Nb2C (Pnma), (010) surface, 7.7 Å film
functional: DFT-r2SCAN
vacuum work function: 3.28 eV

Hf₂Sc₈Zr (P-1), (110) facet, 8.6 Å film
functional: DFT-HSE06
vacuum work function: 3.06 eV

CNO₂Sc₄ (I4/mmm), (100) facet, 4.5 Å film
functional: DFT-PBEsol
vacuum work function: 2.12 eV

Mo₃S₁₀TaW (Cm), two-dimensional (2D) nanosheet, 1 layer
functional: DFT-r2SCAN
vacuum work function: 5.94 eV

As₂CoMo (P6₃/mmc), (10-10) facet, 5.9 Å film
functional: DFT-PBEsol
vacuum work function: 4.79 eV

NTaV₂ (C2/m), (001) facet, 5.6 Å film
functional: AM05
vacuum work function: 2.80 eV

Ag₄Pd₅Zn (P4/mmm), (110) facet, 8.0 Å film
functional: HSE12
vacuum work function: 4.60 eV

Ta3Nb2VC6 (C2/m), (010) surface, 9.3 Å film
functional: DFT-PBEsol
vacuum work function: 3.86 eV